DFT results

Task: estimate the r2SCAN+rVV10 result for the band of the symmetric C-H stretch of CH3 bonded to Si (3 modes per cell) at the reacting site after the step SiMe3(NMe2) → SiMe3* + NMe2* on clean p(2×2)-reconstructed Si(100) surface with asymmetric dimers (1.2 nm² cell) (remark: not checked against measurements; this method's intensities are noisy on Si and Ge, and weak ones by twofold or more; the product may have lower forms).
Answer: I_IR per cell (E ⊥ surface) 4.1 km/mol

Task: estimate the PBEsol result for the band of the Hf-O stretch of OH bonded to Hf (mixed with the bend of OH bonded to Hf; the 2nd highest in wavenumber of 3 such; one mode per cell) at the reacting site before the step Hf-O-H* + SiCl4 → Hf-O-SiCl3* + HCl (earlier: HfCl4 binds at O-H and loses Cl as HCl, then H2O replaces the grafted group's Cl with OH, releasing HCl (three times)) on SiO2(101) (α-cristobalite, 4.9 single silanols/nm²) (1.6 nm² cell) (remark: not checked against measurements; less sure, as it couples to atoms that were held; rough, from few k-points).
Answer: integrated IR absorption intensity per cell, summed over both in-plane polarisations 52 km/mol